Computed values

At the r²SCAN+rVV10 with PBEsol's Born charges and ε∞ level, K/Ta co-doped perovskite BaTiO3 (2 K_Ba + 2 Ta_Ti per 8 f.u.) (1 SQS, σ = 0, Cm, apc ≤ bpc ≤ cpc, monodomain, 0 K, clamped lattice) (remark: this method missed its lab check; the cell is polar, so this may be a frozen ferroelectric's response) shows a b-axis large-signal dielectric constant κ for a ±1 MV/cm field swing of 70.4, a P_ind along b (E = 1 MV/cm, stiffer sense) of 5.28 μC/cm2, a stored energy density at 1 MV/cm along the b axis for the stiffer field polarity of 2.49 J/cm³, a ΔPb from 0 to 1 MV/cm (E ∥ b, softer sense) of 7.01 μC/cm2 and a b-axis energy storage density (ESD) at 1 MV/cm in the softer sense of 3.62 J/cm³.

At the r²SCAN+rVV10 with PBEsol's Born charges and ε∞ level, anatase-phase TiO2 with 1 Ti replaced by W and 2 O replaced by N in a cell of 16 formula units (minimum-energy configuration found, unstressed, SG Pm, ideal anatase axes a ≤ b, single-domain, T = 0 K, clamped strain) (remark: this method missed its lab check) shows a b-axis large-signal dielectric constant κ for a ±1 MV/cm field swing of 61.0, a P_ind along b (E = 1 MV/cm, stiffer sense) of 5.27 μC/cm2, a stored energy density at 1 MV/cm along the b axis for the stiffer field polarity of 2.63 J/cm³, a ΔPb from 0 to 1 MV/cm (E ∥ b, softer sense) of 5.35 μC/cm2 and a b-axis energy storage density (ESD) at 1 MV/cm in the softer sense of 2.67 J/cm³.

At the r²SCAN+rVV10 with PBEsol's Born charges and ε∞ level, a coherent, periodic (110) multilayer of perovskite-phase BaTiO3 and BaSnO3 (alternating 1 and 1 cation layers, zero stress, P4mm, pseudocubic a ≤ b, monodomain at 0 K, clamped) (remark: this method missed its lab check) shows an εr (E ⊥ layers, between ±1 MV/cm) of 29.0, a field-induced out-of-plane polarization at 1 MV/cm of 2.48 μC/cm2 and an out-of-plane ESD at 1 MV/cm of 1.24 J/cm³.

At the r²SCAN+rVV10 with PBEsol's Born charges and ε∞ level, MgO in the rock-salt structure with Be occupying 6 of the 16 Mg sites in the cell (single quasirandom supercell, lattice fixed at its zero-stress parameters, P1 symmetry, a ≤ b ≤ c in pseudocubic notation, single-domain state at 0 K) (remark: not checked against measurements; the rock-salt cell is probably only metastable; the rock-salt cell is far from its ideal form; r2SCAN+rVV10 misses the rise in permittivity seen in real (Be,Mg)O films) shows a b-axis large-signal dielectric constant κ for a ±1 MV/cm field swing of 15.6, a P_ind along b (E = 1 MV/cm, stiffer sense) of 1.28 μC/cm2, a stored energy density at 1 MV/cm along the b axis for the stiffer field polarity of 0.64 J/cm³, a ΔPb from 0 to 1 MV/cm (E ∥ b, softer sense) of 1.31 μC/cm2 and a b-axis energy storage density (ESD) at 1 MV/cm in the softer sense of 0.65 J/cm³.